Task: estimate the rev-vdW-DF2 result for the transition state for diffusion of Si into the Al/Ni-terminated NiAl(110) surface (1.4 Si atoms/nm², between its most stable site on the surface and that 2.15 to 4.3 Å deep).
Answer: maximum displacement of the host atoms 0.97 Å and lattice distortion energy of the host 4.27 eV

Q: What does rev-vdW-DF2 give for the carbon atom adsorbed on the (111) surface of rhodium (1.8 C atoms per nm², energetically preferred site)?
A: The maximum displacement of the host atoms is 0.10 Å and the lattice distortion energy of the host is 0.18 eV.

Task: estimate the rev-vdW-DF2 result for subsurface N_i in Ru(0001) (3 N adatoms per cell (5.2 nm⁻²), the most weakly bound one moved to its preferred subsurface site no deeper than 2.15 Å while the rest remain adsorbed).
Answer: maximum host-atom displacement induced by all N atoms in the cell 0.76 Å and E_strain of the host lattice (whole cell, due to all N atoms) 2.53 eV

Q: What does rev-vdW-DF2 give for atomic F on the stepped Mo(321) surface (1.8 F atoms per nm², energetically preferred site)?
A: The maximum displacement of the host atoms is 0.11 Å and the lattice distortion energy of the host is 0.10 eV.

Task: estimate the rev-vdW-DF2 result for the hydrogen atom adsorbed on the (111) surface of iridium (weakest-bound H at 15.5 atoms/nm² (9/cell), most stable site, others still adsorbed).
Answer: maximum host-atom displacement induced by all H atoms in the cell 0.09 Å and E_strain of the host lattice (whole cell, due to all H atoms) 0.15 eV

Q: What does rev-vdW-DF2 give for the TS for H penetration into the Al/Rh-terminated RhAl(110) surface (the most weakly bound atom of an adsorbed layer of 10.6 H atoms/nm² (8 per cell), with the others left on the surface, between its most stable site up to 2.15 Å deep and that 2.15 to 4.3 Å deep)?
A: The maximum host-atom displacement induced by all H atoms in the cell is 0.20 Å and the E_strain of the host lattice (whole cell, due to all H atoms) is 0.66 eV.

Task: estimate the rev-vdW-DF2 result for the transition state of nitrogen in-diffusion at the (110) surface of tantalum (1.6 N atoms per nm², between the lowest-energy site up to 2.15 Å below the surface and the lowest-energy site 2.15–4.3 Å below it).
Answer: maximum displacement of the host atoms 0.22 Å and lattice distortion energy of the host 0.81 eV

Task: estimate the rev-vdW-DF2 result for O incorporated interstitially just under the mixed Al–Ir termination of IrAl(110) (most favorable subsurface site in the 2.15–4.3 Å depth range for the most weakly adsorbed atom at a coverage of 5.9 O atoms per nm² (3 per supercell), the rest left on the surface) (remark: a whole plane shifted sideways, so it may depend on the slab's size).
Answer: maximum host-atom displacement induced by all O atoms in the cell 0.73 Å and E_strain of the host lattice (whole cell, due to all O atoms) 3.05 eV

Q: What does rev-vdW-DF2 give for the transition state of hydrogen in-diffusion at the (111) surface of aluminum (2.0 H atoms per nm², between the lowest-energy site up to 2.15 Å below the surface and the lowest-energy site 2.15–4.3 Å below it)?
A: The maximum displacement of the host atoms is 0.16 Å and the lattice distortion energy of the host is 0.18 eV.

Task: estimate the rev-vdW-DF2 result for H_ad on CoSi2(111) (Si termination) (2.0 H atoms per nm², energetically preferred site).
Answer: maximum displacement of the host atoms 0.12 Å and lattice distortion energy of the host 0.07 eV

Task: estimate the rev-vdW-DF2 result for interstitial F in the subsurface of Si-terminated tetragonal MoSi2(112) (most favorable subsurface site in the 2.15–4.3 Å depth range for the most weakly adsorbed atom at a coverage of 4.8 F atoms per nm² (4 per supercell), the rest left on the surface) (remark: metastable, as a structure with a displaced host atom lies lower).
Answer: maximum host-atom displacement induced by all F atoms in the cell 0.98 Å and E_strain of the host lattice (whole cell, due to all F atoms) 2.42 eV

Task: estimate the rev-vdW-DF2 result for interstitial O in the subsurface of Al-terminated Al3Ta(110) (most favorable subsurface site in the 2.15–5 Å depth range for the most weakly adsorbed atom at a coverage of 4.3 O atoms per nm² (3 per supercell), the rest left on the surface).
Answer: maximum host-atom displacement induced by all O atoms in the cell 0.21 Å and E_strain of the host lattice (whole cell, due to all O atoms) 0.84 eV

Task: estimate the rev-vdW-DF2 result for subsurface F_i in W(110) (most favorable subsurface site in the 2.15–4.3 Å depth range for the most weakly adsorbed atom at a coverage of 5.3 F atoms per nm² (3 per supercell), the rest left on the surface).
Answer: maximum host-atom displacement induced by all F atoms in the cell 0.52 Å and E_strain of the host lattice (whole cell, due to all F atoms) 3.01 eV

Q: What does rev-vdW-DF2 give for the transition state for diffusion of O into the Ni/Si-terminated NiSi(111) surface (axes b < a < c, 1.3 O atoms/nm², between its most stable site on the surface and that up to 2.15 Å deep) (remark: the saddle leads to a state with a displaced host atom)?
A: The maximum displacement of the host atoms is 1.98 Å and the lattice distortion energy of the host is 2.88 eV.

Q: What does rev-vdW-DF2 give for atomic H on the Si-terminated C54-TiSi2(111) surface (axes a < b < c, the most weakly bound atom of an adsorbed layer of 10.3 H atoms/nm² (7 per cell), with the others left on the surface, most stable site) (remark: the clean surface is partly reconstructed; the layer reconstructs the surface, and other reconstructions may be lower)?
A: The maximum host-atom displacement induced by all H atoms in the cell is 1.25 Å and the E_strain of the host lattice (whole cell, due to all H atoms) is 1.39 eV.

Task: estimate the rev-vdW-DF2 result for interstitial H in the subsurface of Sc-terminated ScSi(010) (axes c < a < b, 1.7 H atoms/nm², most stable site 2.15 to 4.3 Å deep).
Answer: maximum displacement of the host atoms 0.07 Å and lattice distortion energy of the host 0.09 eV